{"formula": "ScGaN2", "sg": "R-3m", "case": "-2% uniaxial strain along [0001]", "xc": "r²SCAN", "a-axis length [Å]": 3.130, "c [Å]": 14.57, "mass per unit volume [g/cm3]": 5.749, "mean NN distance [Å]": 2.163, "minimum distance from Ga to its nearest neighbors [Å]": 2.148, "longest Ga–neighbour distance in the first coordination sphere [Å]": 2.148}
{"formula": "rhombohedral perovskite Cl3CsGe", "xc": "HSE06", "a-axis length [Å]": 7.775, "c [Å]": 9.667, "mass per unit volume [g/cm3]": 3.070, "mean NN distance [Å]": 2.672, "experiment": "Cl3CsGe (hexagonal): density = 3.15 g/cm³ (298 K)"}